First-principles data

1. stannite-type CdCu<sub>2</sub>SiTe<sub>4</sub>: HSE06 with spin-orbit coupling where it matters, averaged at 300 K, over all directions ⟨m<sub>h</sub>*⟩ (HSE06) 0.43 m₀
2. SnHgTl<sub>2</sub>Te<sub>4</sub> (space group I-42m): HSE06 with spin-orbit coupling where it matters, averaged at 300 K, over all directions ⟨m<sub>h</sub>*⟩ (HSE06) 0.40 m₀
3. InMgCuTe<sub>3</sub> (space group C222<sub>1</sub>), carriers: holes: HSE06 with spin-orbit coupling where it matters, averaged at 300 K, over all directions ⟨m<sub>h</sub>*⟩ (HSE06) 0.54 m₀
4. wurtz-kesterite ZnAg<sub>2</sub>SiS<sub>4</sub>: HSE06 with spin-orbit coupling where it matters, averaged at 300 K, over all directions ⟨m<sub>h</sub>*⟩ (HSE06) 1.10 m₀
5. SnCdCu<sub>2</sub>Te<sub>3</sub>S (space group Cm): HSE06 with spin-orbit coupling where it matters, averaged at 300 K, over all directions ⟨m<sub>h</sub>*⟩ (HSE06) 0.50 m₀
6. Al<sub>3</sub>CuP<sub>2</sub>Se<sub>2</sub> (space group P-4m2): HSE06 with spin-orbit coupling where it matters, averaged at 300 K, over all directions ⟨m<sub>h</sub>*⟩ (HSE06) 1.07 m₀
7. CdAsP (space group I2<sub>1</sub>2<sub>1</sub>2<sub>1</sub>): HSE06 with spin-orbit coupling where it matters, averaged at 300 K, over all directions ⟨m<sub>h</sub>*⟩ (HSE06) 0.55 m₀
8. AlInCu<sub>2</sub>SeS<sub>3</sub> (space group P1): HSE06 with spin-orbit coupling where it matters, averaged at 300 K, over all directions ⟨m<sub>h</sub>*⟩ (HSE06) 0.90 m₀